crystal & space group & theory & calculated E$_{gap}$ [eV] \\
\hline
Au2HgSn & P-6m2 & DFT-PBEsol & 0.0 \\